We ran GGA-PBEsol on the magnesium calcium fluoride MgCa2F6 [P-31m] (+3% strain along [0001], no Poisson relaxation) and found that its E(ε) − E(0) is 3.027 meV per atom and its longitudinal stress in uniaxial tension (+) or compression (−) is 2.380 GPa.